Simulation summary

Compound; System; Theory; Remark; Result
O_i near the o-Hf0.5Zr0.5O2(100)/a-Al2O3 interface; 4.1 Å into the amorphous Al2O3 from interface 1, bonded to 3 Al at charge 0, bonded to 3 Al at charge -2; r2SCAN; "one site in one model; the defect moves or rebonds away from this site; the same calculation in HSE06 missed its lab check"; position of the 0/-2 level above the valence-band top of orthorhombic Hf0.5Zr0.5O2 1.44 eV
O vacancy with added H and F near the interface of orthorhombic Hf0.5Zr0.5O2(100) on amorphous SiO2; 0.3 Å into the orthorhombic Hf0.5Zr0.5O2 from interface 1; HISS; "one site in one model; a metastable level in HSE06; the same calculation in HSE06 missed its lab check"; "position of the +2/+1 level above the valence-band top of orthorhombic Hf0.5Zr0.5O2 5.46 eV; position of the +1/0 level above the valence-band top of orthorhombic Hf0.5Zr0.5O2 2.97 eV; position of the 0/-1 level above the valence-band top of orthorhombic Hf0.5Zr0.5O2 5.86 eV; position of the -1/-2 level above the valence-band top of orthorhombic Hf0.5Zr0.5O2 5.85 eV"